Calculated properties

Q: What does ωB97M-V//ωB97X-D3(BJ) give for the gas-phase dissociation RhCp(CO)2⁻ → Rh(CO)2⁻ + Cp (remark: not checked against measurements)?
A: The ΔE_diss(0 K) is 2.37 eV.

Task: estimate the ωB97M-V//ωB97X-D3(BJ) result for the gas-phase dissociation Si(NMe2)2(OMe)⁻ → Si(NMe2)(OMe) + NMe2⁻ (remark: not checked against measurements).
Answer: ΔE_diss(0 K) 2.46 eV

Task: estimate the ωB97M-V//ωB97X-D3(BJ) result for the gas-phase dissociation MoMeCl3⁺ → MoCl3⁺ + CH3 (remark: not checked against measurements).
Answer: ΔE_diss(0 K) 2.79 eV

Q: What does ωB97M-V//ωB97X-D3(BJ) give for the gas-phase dissociation IrF2⁻ → IrF⁻ + F (remark: not checked against measurements)?
A: The ΔE_diss(0 K) is 5.81 eV.